[DFT-HSE06] triclinic RbAg2MnCl8 (P-1, No. 2): calculated minimum direct energy gap = 1.41 eV
[r2SCAN+rVV10] monoclinic Ba2SrGa2As4 (C2/m, No. 12): modulus of the strontium nuclear quadrupole coupling e²Qq/h = 53.4 MHz, Sr NQR frequency ν_NQR (highest line) = 8.90 MHz, Vzz(Ga) = -4.79 ×10²¹ V/m², asymmetry parameter η of the Ga EFG tensor = 0.20, modulus of the gallium nuclear quadrupole coupling e²Qq/h = 19.8 MHz, Ga NQR frequency ν_NQR (highest line) = 9.96 MHz
[DFT-r2SCAN] V5Mo2Ir (I4/mmm): ε″ (interband, 3 eV) = 29, ε″ (interband, 5 eV) = 10
[DFT-r2SCAN] tetragonal Sr2Rh4Sn3Sb (P-4m2, No. 115): Sb 5s orbital occupancy per atom = 1.6, centre of gravity of the occupied Sb 5s states with respect to the Fermi energy = -10.06 eV, Sb 5p orbital occupancy per atom = 3.5, centre of gravity of the occupied Sb 5p states with respect to the Fermi energy = -3.64 eV